Simulation summary

| formula | space group | case | theory | remark | result |
|---|---|---|---|---|---|
| Co at the coincidence interface of Ru(0001) with Ti(0001) | - | one solute atom per 1.01 nm², matched at 16:13 surface cells, rotated by 13.9°, Ti strained by 2.2% and 2.2% | r2SCAN | not checked against measurements; an idealized interface, with no sites tried inside the Ti; the conductor would break within itself first | solute segregation energy to the free Ru fracture surface relative to a substitutional site in bulk Ru (negative if bound) -0.44 eV |
| a-Si3N4 with an areal density of 4.3 per nm² for NH2 and 4.3 per nm² for NH | - | reaction [C2H3O2]* + HfI4 → I* + [C2H3O2]HfI3 at a full inhibitor layer of acetic acid (bound by AcOH + NH2* → C2H3O2* + NH3; 4.3 per nm²), less one molecule per cell,, 1.16 nm² cell, gas at 10 Pa | transition-state theory on ωB97M-V//r2SCAN+rVV10 | not checked against measurements; its edge-sharing tetrahedra may be unusually reactive; one patch of a glass that a learned potential made; the slab has a lower form; with estimated vibrations | log10[k(250 °C)/s⁻¹] for the adsorbed precursor state reacting -13.6 |
| Ru(acac)3 on Ru(10-11) | - | acac: acetylacetonate | optB88-vdW//rev-vdW-DF2 | the same calculation in rev-vdW-DF2 missed its lab check on binding energies; close to its periodic image, so may depend on the cell's size | harmonic Gibbs free energy of adsorption at 10 Pa and 200 °C -3.51 eV; harmonic Gibbs free energy of adsorption at 10 Pa and 300 °C -3.09 eV; harmonic Gibbs free energy of adsorption at 10 Pa and 400 °C -2.68 eV |
| amorphous Ga-Zn oxide (Ga:Zn = 2:1) | - | O atom (of a hydroxyl; neighbours Ga at 1.98 Å (which has 4 O), Zn at 2.04 Å (4 O), Zn at 2.05 Å (4 O); H at 0.974 Å; 0.97 Å from the defect) at an O vacancy holding two H (charge +2; as one H on metal and a hydroxyl; the missing O was bonded to 3 Ga; nearest metals Ga at 1.6 Å, Ga at 2.0 Å, Ga at 2.3 Å, Zn at 3.1 Å and Ga at 3.2 Å) | r2SCAN ΔSCF | a learned potential made the glass; without the cell's charged background, about 0.2 eV higher per unit of positive charge | O 1s XPS binding energy shift vs. the mean over O atoms in the defect-free film 2.00 eV |
| WSi2 | I4/mmm | (001) surface, outer planes as cut: Si/Si/W/Si at depths of 0.0/1.3/2.6/3.9 Å, axes: 3.2 × 3.2 × 7.9 Å | optB88-vdW//rev-vdW-DF2 | not checked against measurements | surface formation energy (at mid-range chemical potentials) 2.84 J m-2 |
| the Si vacancy on Si-terminated I4/mmm Pt2Si(001) | - | ideal cut, lowest-energy termination | PBEsol | the same calculation in r2SCAN missed its lab check on pure metals' adatoms; this ideal face wouldn't be stable in equilibrium | migration activation energy 1.38 eV |
| amorphous InGaZnO4 of low density (5.24 g/cm³) | - | O atom (bonded to 1 In, 1 Ga and 1 Zn; 2.88 Å from the defect) at interstitial H (charge +1; as a hydroxyl; nearest metals Zn at 2.7 Å, Zn at 2.7 Å, Zn at 2.7 Å, Zn at 3.5 Å and In at 3.8 Å) | r2SCAN | such values missed their lab check; a learned potential made the glass | NQCC C_Q for ¹⁷O 2.64 MHz; asymmetry parameter of the nuclear quadrupole interaction 0.70 |
| α-In2Se3 homobilayer in the AcBbA BcCaB configuration with both tetrahedrally coordinated sides at the interface | - | at -1% biaxial strain, sites lettered from the bottom, anions in capitals | HSE06-D3(BJ) on r2SCAN+rVV10 geometries | not checked against measurements; a layer's own planes slip at some shifts, so it may keep its form only by symmetry | change in electrostatic potential from the bottom vacuum to the top vacuum -2.4 mV |
| GaCl3 on a free-standing MoS2 monolayer | - | coverage 0.72 per nm², intact | ωB97M-V//r2SCAN+rVV10 | not checked against measurements; counts from the monomer, though the vapour can be largely dimers | Ead (negative values indicate attraction to the surface) -0.70 eV |
| layered hexagonal (held flat) AlN with B on 8.33% of the cation sites, with the dopants filling whole columns along c | - | stress-free, Al44B4N48 cell | r2SCAN | the same calculation in HSE06 missed its lab check | computed band gap (counting any defect levels) 3.42 eV |
| H_i near the interfaces of ZrO2 with a SiO2 interlayer on Si(001) | - | 1.0 Å into the Si from interface 1, the upper (001) face of Si against SiO2, bonded to 2 Si at charge +1, bonded to 1 Zr at charge -1 | r2SCAN | one site in one model; one charge is only metastable; a lower state of another sort isn't counted; the same calculation in HSE06 missed its lab check | +1/0 trap level above the silicon valence band edge 0.79 eV |
| 4H-SiC | - | W(i) defect, 4H polytype, charge +2, atom: C with 3 Si at 1.85 to 1.93 Å and 1 W at 2.09 Å, 2.1 Å from the defect | r2SCAN ΔSCF | such values missed their lab check | C 1s binding energy shift with respect to the corresponding site in the pristine bulk 0.97 eV; C 1s BE shift referenced to the mean over C sites in the pristine host 0.94 eV; initial-state term of ΔEB(C 1s) (defective minus perfect crystal, same site) 1.59 eV; core-hole screening component of the carbon 1s XPS chemical shift vs. the same crystallographic site in the defect-free crystal -0.62 eV |
| gaseous [AlMe2(OMe)]2 | - | - | PBE0-D3(BJ) | - | dipole moment of the molecule, μ 0.05 D; ε_HOMO -7.03 eV; computed E_LUMO − E_HOMO 6.64 eV; ZPE 601.3 kJ mol⁻¹; absolute entropy at 298 K (standard state) 577 J/(mol K); ω of the strongest IR band (harmonic) 717 1/cm |
| Al substituting for Rh at the asymmetric 52.2° grain boundary (3 -4 0)/(2 -11 10) (Σ75) in CsCl-type RhAl | - | lowest arrangement found, 1.5 antisite atoms per nm² | PBEsol + Landauer transport | the same calculation in r2SCAN missed its lab check on pure metals' clean boundaries; a lower structure may exist | resistance–area product (RA) 4.00 fΩ m²; mean electron reflection probability for incidence from the (3 -4 0) grain 63.2 %; mean electron reflection probability for incidence from the (2 -11 10) grain 63.0 %; areal Landauer conductance 0.1579 ×10¹⁵ S/m² |
| Pd on Cu(110) in pseudomorphic registry | - | - | r2SCAN+rVV10 | this method missed its lab check on wetting; this method wrongly makes the bulk metal magnetic | ΔE per atom for adding monolayer 1 from unstrained bulk metal (< 0 for wetting) -0.13 eV; ΔEf (ML 2) per atom vs. unstrained bulk metal 0.22 eV; ΔEf (ML 3) per atom vs. unstrained bulk metal 0.19 eV; first-monolayer wetting energy per unit area relative to the bulk metal (negative = wetting) -0.24 J m-2 |
| orthorhombic NbNiSi | No. 62 | r2SCAN structure, axes b < a < c | HSE06 | - | average Fermi velocity 3.35 ×10⁵ m/s |